First-principles data

SevenNet-l3i5+D3(BJ) (machine-learned potential) run on β-As₂Te₃ (space group R-3m), As-site Ag, 1 in every 14 substituted finished: substitutional energy = -0.17 eV
r2SCAN meta-GGA run on LiLaTe2 (space group R-3m) finished: calculated electronic band gap = 1.30 eV
r2SCAN meta-GGA run on orthorhombic RbKPtTe₂ (space group Imm2), Rb-site Cs, 1 in every 8 substituted finished: calculated largest E_g near the Fermi energy = 1.106 eV, calculated E_LUMO − E_HOMO = 1.106 eV
r2SCAN meta-GGA run on FrCrSe₂, (11-20) surface slab, thickness t ≈ 8 Å (ordered-cell indices) finished: net magnetic moment μ = 0.75 μB per atom
HSE06 hybrid DFT run on monoclinic In₆P₅As (space group C2) finished: cell length a = 13.27 Å, unit cell dimension b = 5.932 Å, cell length c = 8.397 Å, D_calc = 4.865 g/cm3, average nearest-neighbor distance = 2.561 Å, lattice parameter β (conventional cell) = 108.4 degrees
DFT (PBEsol) run on MoZnInF6 (space group P312), (11-20) surface, 8.2 Å film finished: electron affinity (EA) = 3.68 eV
PET-OMat-S (machine-learned potential) run on tetragonal Mn₄Fe₂PtNi₃ (space group P4mm), (1 1 0) surface, 8.1 Å slab finished: E_surf = 2.01 J m⁻²
r2SCAN meta-GGA run on trigonal In₂Al₄N₃P₃ (space group P3m1), Al-site Fe (site 4 of 4), 1 in every 12 substituted (remark: doubtful: the moment doesn't fit the electron count, so bands are partly filled on this k-mesh) finished: net μ_spin per cell = 4.875 μB, largest single-site spin moment (m_max) = 3.426 μB
DFT (PBEsol) run on orthorhombic LaCrCl₃F₃ (space group Fmm2) (remark: doubtful) finished: m_e* = 1.18 m_e
r2SCAN meta-GGA run on Ta₆Co₇ μ phase, (10-11) surface, 8.2 Å slab finished: density of states N(E) averaged over approximately E_F ± 0.2 eV = 1.280 states/eV per atom
r2SCAN meta-GGA run on rhombohedral Hf₂PSe (space group R3m) finished: cell length a = 3.642 Å, cell length c = 19.60 Å
optB88-vdW run on monoclinic Ta₁₆V₂N₉ (space group C2/m), pair arrangement: intermediate (remark: doubtful: it includes the strain energy of another functional's geometry) finished: pair interaction energy (negative = attractive) = -0.017 eV
HSE06 hybrid DFT run on tetragonal RuCo₂Ni₃Al₆ (space group I4mm), neutral Al vacancy defect (site 3 of 3), 24-atom supercell finished: density of states N(E) averaged over approximately E_F ± 0.4 eV = 0.261 states/eV per atom, spin polarization P close to the Fermi level = 12.15 %, net μ_spin per cell = 4.927 μB, largest single-site spin moment (m_max) = 1.449 μB
r2SCAN meta-GGA run on orthorhombic UFeSi (space group Pnma) finished: density of states N(E) averaged over approximately E_F ± 0.4 eV = 1.431 states/eV per atom
PET-OMat-S (machine-learned potential) run on rhombohedral RhNiSi₄ (space group R-3m) finished: bulk elastic modulus = 153 GPa
DFT-LDA run on monoclinic Sc₃PdAg₃O₈ (space group C2/m), neutral Sc vacancy defect (site 1 of 2), vs. pure elements, 30 atoms/cell (remark: doubtful: it includes the strain energy of another functional's geometry) finished: defect formation enthalpy ΔH_f = 12.71 eV
HSE06 hybrid DFT run on trigonal Mn₂GeI₆ (space group P-31m), isolated sheet, 1L (remark: not the ground state) finished: calculated electronic band gap = 3.58 eV
DFT-LDA run on tetragonal ZrPt₅Zn₄ (space group P4/mmm), (1 1 0) surface, 6.1 Å slab (remark: doubtful) finished: density of states N(E) averaged over approximately E_F ± 0.2 eV = 0.371 states/eV per atom
optPBE-vdW run on monoclinic AgGeTaO₅ (space group C2/c), neutral H at an interstitial site, vs. pure elements, 32 atoms/cell (remark: doubtful: it includes the strain energy of another functional's geometry) finished: defect formation enthalpy ΔH_f = 1.50 eV
OFR2 run on monoclinic Ag₈In₃ (space group C2/m), (1 0 0) surface, 9.0 Å slab finished: electron work function = 4.07 eV
MS-B86bl run on rhombohedral Mg₂YPd₄Zn (space group R-3m), neutral Y-on-Mg antisite, vs. pure elements, 32 atoms/cell (remark: doubtful: it includes the strain energy of another functional's geometry) finished: defect formation enthalpy ΔH_f = -0.24 eV
r2SCAN meta-GGA run on cubic CaLaInSn (space group F-43m), neutral native Sn interstitial, vs. pure elements, 32 atoms/cell (remark: doubtful) finished: defect formation enthalpy ΔH_f = 1.01 eV
HSE06 hybrid DFT run on rhombohedral InFeB₂O₆ (space group R-3), In-site Mg, 1 in every 7 substituted (remark: not the ground state; doubtful: the run may have ended in a false, metastable or unconverged electronic or spin state) finished: calculated largest E_g near the Fermi energy = 3.365 eV, calculated E_LUMO − E_HOMO = 0.000 eV
DFT-LDA run on monoclinic Ge₈SSe₃Te₄ (space group Pm), neutral Ge vacancy defect (site 5 of 8), vs. pure elements, 32 atoms/cell (remark: doubtful: it includes the strain energy of another functional's geometry) finished: defect formation enthalpy ΔH_f = 0.90 eV
rVV10 run on alpha-Nb₃Br₈, isolated sheet, 1L finished: cleavage energy E_cl = 0.34 J m⁻²
HSE06 hybrid DFT run on ScZnGaAl (space group Pmmm), neutral Al-on-Sc antisite, 32-atom cell finished: density of states N(E) averaged over approximately E_F ± 0.4 eV = 0.284 states/eV per atom
DFT (PBEsol) run on hexagonal Hf₃PtAl₃Ge₂ (space group P-62m), (10-10) surface, 17.6 Å slab finished: electron work function = 3.74 eV
r2SCAN+D3(BJ)-ATM+SOC run on rhombohedral LaHCl₂ (space group R3m), isolated sheet, layer count 3 (remark: doubtful) finished: ionisation energy = 7.90 eV
WC run on LaCuO3 (space group R-3c) finished: density of states N(E) averaged over approximately E_F ± 0.4 eV = 0.267 states/eV per atom
r2SCAN meta-GGA run on hexagonal LiBC (space group P6₃/mmc) finished: calculated smallest direct gap = 1.627 eV
SCAN+rVV10 run on Ti6PtNiSi8 (space group Pm), neutral Ti vacancy (site 3 of 6), 32-atom cell, from the pure elements (remark: doubtful: it includes the strain energy of another functional's geometry) finished: defect formation enthalpy ΔH_f = 2.31 eV
rev-vdW-DF2 run on triclinic NbOBr₂ (space group P-1), isolated sheet, layer count 2 finished: m_e* = 0.65 m_e